DFT results

## Pd5AgSi (P4/mmm), Pb on the Ag site, 1 in every 4 substituted
rev-vdW-DF2 results
remark: doubtful: it includes the strain energy of another functional's geometry
ΔE_sub: -0.6 eV

## TiRu3O8 (P2/m), neutral vacancy on the Ti sublattice, vs. pure elements, 48 atoms/cell
r²SCAN results
E_form: 10.5 eV

## ordered In0.25Ga0.25Al0.5N (I-4), neutral vacancy on the Ga sublattice, 32-atom supercell
PBEsol results
remark: doubtful: the cell, or its vacuum, may be too small for this result
total magnetic moment per cell: 0.999 Bohr magnetons
max. atomic spin moment m_s: 0.161 Bohr magnetons

## Pb4MgSe5 (I4)
PET-MAD-S 1.6 (machine-learned potential) results
mean atomic volume: 28 Å³ per atom

## Hf3ZrC2N2 (C2/m), neutral Hf vacancy (next to 3 C and 3 N), 32-atom cell
BLYP results
density of electronic states g(E) within roughly 0.4 eV on either side of the Fermi level: 0.185 states/eV per atom

## lanthanum platinum borocarbide (I4/mmm)
PBEsol results
density of electronic states g(E) within roughly 0.4 eV on either side of the Fermi level: 0.359 states/eV per atom

## Mo3ReS4Se4 (Imm2), W on the Mo site (next to 4 S and 2 Se), 1 in every 6 substituted
r2SCAN+rVV10 results
ΔE_sub: 0.3 eV

## Zr3Nb2N5 (C2/m), neutral H interstitial, 30-atom cell, from the pure elements
PET-MAD-S 1.6 (machine-learned potential) results
E_form: 1.3 eV

## PtNi3 (C2/m)
PBEsol+DMFT results
largest long-lived d-shell local moment in the paramagnetic state: 0.381 Bohr magnetons
largest unscreened (instantaneous) d-shell local moment: 1.050 Bohr magnetons
QP mass enhancement: 2.095

## TiCuAl6 (Cmmm)
PBEsol+DMFT results
largest long-lived d-shell local moment in the paramagnetic state: 0.163 Bohr magnetons
largest unscreened (instantaneous) d-shell local moment: 1.680 Bohr magnetons

## Au2ZnAl2 (010) surface (Pmmn), 10.8 Å slab
r2SCAN+rVV10+SOC results
remark: doubtful
density of electronic states g(E) within roughly 0.2 eV on either side of the Fermi level: 0.257 states/eV per atom

## Y2Pt5Cu5 (Pmmm), neutral Y-on-Pt antisite (next to 4 Cu, 5 Pt and 3 Y), 24-atom cell
r²SCAN results
mean outward relaxation of the nearest neighbours around the defect: 0.061 angstrom
maximum host-atom displacement Δr_max: 0.270 angstrom

## Cu4Zn8Sn (C2/m), neutral antisite Cu on the Zn sublattice (10-fold site), 26-atom supercell
HISS results
density of electronic states g(E) within roughly 0.4 eV on either side of the Fermi level: 0.240 states/eV per atom

## Ba3ZrRu2O9 (P63/mmc), Mn substituting for Ru, 1 in 4
r²SCAN results
DOS spin polarization near E_F: -68.86 %
total magnetic moment per cell: 1 Bohr magnetons
max. atomic spin moment m_s: 2.595 Bohr magnetons

## SrZrGe2O7 (C2), N substituting for O (site 3 of 4), 1 in 21
DD-RSH-CAM results
calculated largest eigenvalue gap in the neighborhood of the Fermi level: 4.936 eV
calculated E_LUMO − E_HOMO: 4.936 eV
total magnetic moment per cell: 1 Bohr magnetons
max. atomic spin moment m_s: 0.617 Bohr magnetons

## HfCo4Ag (F-43m), Pb on the Ag site, 1 in every 4 substituted
r²SCAN results
ΔE_sub: 0.3 eV